Calculated properties

Ti4NbMo3C4 (R3m) by r2SCAN -> a-axis length 5.989 Å, lattice parameter c 14.95 Å
FeCo2Ni2 (R-3m), (10-11) surface, 4.2 Å film by r2SCAN -> vacuum work function 4.68 eV
monoclinic ordered In0.5Ga0.5AlO3 (001) surface (C2/c), film 7.8 angstroms in thickness by r2SCAN+D3(BJ) -> ionization potential 6.86 eV
hexagonal vanadium monosulfide (P-6m2) by HSE06 -> electronic density of states near the Fermi level (within about 0.4 eV) 0.513 states/eV per atom
tetragonal ScPt2Zn (P4/mmm) by vdW-DF -> electronic density of states near the Fermi level (within about 0.2 eV) 0.291 states/eV per atom, average band velocity magnitude at EF 7.617 10⁵ m/s
trigonal BaLaPd2Sb2 (11-20) surface (P-3m1), film 9.1 angstroms in thickness by r2SCAN -> vacuum work function 3.47 eV
Cu6ZnO8 (Fm-3m), Mn substituting for Zn, 1 in 4 by PBEsol (remark: doubtful) -> ΔE_sub -1.06 eV
monoclinic CuAgCd4Ga2Se8 (Pm) by TPSSh -> calculated energy gap 1.13 eV
rhombohedral Mg2Co3Ga (R-3m), Rh_Co, sublattice concentration 1/12 by HSE06 -> electronic density of states near the Fermi level (within about 0.4 eV) 0.284 states/eV per atom, spin polarization P close to the Fermi level -4.88 %, total spin magnetic moment of the cell 19.2 μ_B, maximum atom-resolved spin moment 1.925 μ_B
tetragonal FeCo4Ni4 (001) surface (I4/mmm), film 5.2 angstroms in thickness by HSE06 (remark: doubtful: the run may have ended in a false, metastable or unconverged electronic or spin state) -> vacuum work function 4.35 eV
corundum-type indium(III) oxide (11-20) surface, film 11.0 angstroms in thickness by HISS -> ionization potential 8.18 eV; vs measured: In2O3 (Ia-3): ionisation energy = 8.15 eV
trigonal dimolybdenum carbide (10-10) surface (P-31m), film 13.5 angstroms in thickness by r2SCAN+SOC -> vacuum work function 4.39 eV; vs measured: Mo2C (phase not stated): work function = 4.74 eV
cubic Ti6ZnBi (Pm-3), Pb_Bi, sublattice concentration 1/4 by rev-vdW-DF2 -> electronic density of states near the Fermi level (within about 0.4 eV) 1.406 states/eV per atom
monoclinic MgAgInSe2S (Cm) by PBEsol -> vt (polycrystal) 1.741 km s⁻¹, Debye temperature from elastic constants 198.3 K
hexagonal TiPtAl (P63/mmc), Al_Ti (q = 0), calculated in a cell of 36 atoms by r2SCAN -> avg. 1NN radial relaxation around the defect (+ outward, − inward) 0.003 Å, maximum displacement of a host atom from its unrelaxed position 0.103 Å
CoNi3Cu2 (P4mm) by r2SCAN -> net spin moment 0.63 μB per atom